Calculated properties

tetragonal BeAg₂GeSe₄ in I4̄, tetragonal, (110) surface | r2SCAN | surface energy: 0.6 J/m2
Ti2C in Fd-3m, (100) surface | r2SCAN | work function: 3.8 eV